First-principles data

Within DFT (r2SCAN), orthorhombic GaAlAs₂ [Pmc2₁, No. 26] is found to have a calculated widest band gap in the vicinity of the Fermi level of 1.279 eV and a calculated energy of the lowest unoccupied state relative to the highest occupied state of 1.279 eV.